Ge2STe in Cm, -2.25% biaxial strain in the (100) plane / PBE0@PBE (remark: doubtful: the step to a band edge, which was taken from another method's bands, may not hold here) / calculated band gap: 0.91 eV
Si5Ge3Sn2 in R3m, -2.4% uniaxial strain along [0001] / DFT (LDA) / volume: 22.4 Å³ per atom
Ga3AsSb2 in I-4m2 / MACE-MPA-0 (machine-learned potential) / volume: 27.7 Å³ per atom
Sc2Mn2Fe2O9 (scandium manganese iron oxide) in P21/c / PBE+U / magnetic moment: 0.00 μB per atom